Calculated properties

compound; space group; method; result
YSc4Cu5; P4/mmm; r2SCAN; "V_zz(Y) -5.41 ×10²¹ V/m²; EFG asymmetry parameter η at the Y site 0.00"
LaSi4Y2Zn4; Immm; r2SCAN; "λ_dip (reflectance) 500 nm; dip reflectivity R_dip 47 %"